Crystal  Symmetry  System  Theory  Remark  Result
TiB2  P6/mmm, No. 191  Mn substituting for Ti, rich limits set by the pure elements or spontaneous vacancies, ignoring other compounds  DFT-r2SCAN  not checked against measurements; may not be converged with the cell's size  solution energy (Ti-rich, Mn from bulk Mn) 2.95 eV; solution energy (B-rich, Mn from bulk Mn) -0.41 eV
ScAl  Pm-3m, No. 221  vanadium substituting for Sc, rich limits set by the pure elements or spontaneous vacancies, ignoring other compounds  RPBE on r²SCAN geometries  not checked against measurements  solution energy (Sc-rich, V from bulk V) 1.29 eV; solution energy (Al-rich, V from bulk V) 0.42 eV